{"formula": "uncovered (110) face of molybdenum", "case": "F atom (bonded to Si) of intact adsorbed SiF4, coverage 0.89 × 10¹⁴ cm⁻²", "xc": "r2SCAN ΔSCF on r2SCAN+rVV10 geometries", "remark": "not checked against measurements; at best metastable, as a reacted form is lower", "F 1s core-electron binding energy shift (ΔCEBE) relative to F bound to Si in an isolated SiF4 molecule once the adsorbate-free substrate's work function is added [eV]": -4.01, "initial-state contribution to the F 1s core-level shift relative to F bonded to Si in gas-phase SiF4, with the work function of the adsorbate-free surface added [eV]": -1.33, "F 1s final-state shift (screening part only) vs. Si-bonded F in SiF4(g), after adding the adsorbate-free surface work function [eV]": -2.68}
{"formula": "4H-SiC", "sg": "P63mc", "case": "Cl on C's site next to interstitial F, 4H polytype, charge +2, on the C site with 4 Si at 1.89 Å, atom: F with 3 Si at 1.82 to 2.16 Å, 1 Cl at 2.25 Å and 4 C at 2.31 to 2.35 Å, part of the defect", "xc": "PBEsol ΔSCF on r2SCAN geometries", "remark": "such values missed their lab check, which had only other elements", "F 1s BE shift referenced to the fluorine-on-carbon defect with charge +1 [eV]": -0.77}
{"formula": "OH-terminated α-cristobalite SiO2(101) bearing 4.9 single Si–OH groups per square nanometer", "case": "F atom (in CF2; bonded to C; one of 2 alike) of reacted CF2 (turned into CHF2O (with OH from the slab, on Si)), coverage 0.61 × 10¹⁴ cm⁻²", "xc": "PBEsol ΔSCF on r2SCAN+rVV10 geometries", "remark": "not checked against measurements; other products may be lower", "F 1s XPS chemical shift referenced to the F atom bonded to C in the free CF2 molecule [eV]": -3.09}
{"formula": "HfO2(-111) (monoclinic, hydroxylated, 2.3 terminal OH nm⁻² + 2.3 bridging OH nm⁻²)", "case": "F atom (bonded to C, and to Hf of the surface) of intact adsorbed CHF3, coverage 0.76 × 10¹⁴ cm⁻²", "xc": "HSE06 ΔSCF on r2SCAN+rVV10 geometries", "remark": "not checked against measurements", "F 1s XPS chemical shift referenced to the F atom bonded to C in the free CHF3 molecule [eV]": -1.20}
{"formula": "sinoite (Si2N2O)", "case": "complex formed by a hydrogen interstitial and a fluorine substitutional on oxygen, charge -2, atom: F with 1 Si at 1.75 Å, part of the defect", "xc": "HSE06 ΔSCF on r2SCAN geometries", "remark": "such values missed their lab check, which had only other elements", "F 1s BE shift referenced to the fluorine-on-oxygen defect with charge +1 [eV]": -6.78}
{"formula": "Si0.5Ge0.5(100)(2×1) surface with one hydrogen atom bonded to each end of every dimer", "case": "F atom (bonded to Si of the surface; F-surface Si 1.62 Å; one of 2 alike) of reacted ClF3 (split into Cl (on Si) and 3 × F (on Si)), coverage 0.82 × 10¹⁴ cm⁻²", "xc": "HSE06 ΔSCF on r2SCAN+rVV10 geometries", "remark": "not checked against measurements; one random arrangement of the alloy; other products may be lower", "core-level shift (CLS) of F 1s with respect to the mean over the distinct F atoms bound to Cl in the free ClF3 molecule [eV]": -3.07}
{"formula": "clean α-Al2O3(0001) slab", "case": "F atom (bonded to Al of the surface; F-surface Al 1.64 Å) of reacted MoF6 (split into F4Mo (on Al and O) and 2 × F (on Al)), coverage 0.73 × 10¹⁴ cm⁻²", "xc": "PBEsol ΔSCF on r2SCAN+rVV10 geometries", "remark": "not checked against measurements; other products may be lower", "F 1s XPS chemical shift referenced to the F atom bonded to Mo in the free MoF6 molecule [eV]": -3.63}
{"formula": "clean NiAl(110) slab", "case": "F atom (bonded to 2 Al of the surface) of reacted SF4 (split into S (on Al and Ni), 2 × F (on Al and Ni) and 2 × F (on Al)), coverage 1.08 × 10¹⁴ cm⁻²", "xc": "RPBE ΔSCF on r2SCAN+rVV10 geometries", "remark": "not checked against measurements; other products may be lower", "F 1s BE shift (adsorbate-free surface's work function added, ref. average of the inequivalent S-bonded F atoms in SF4 gas) [eV]": -4.17}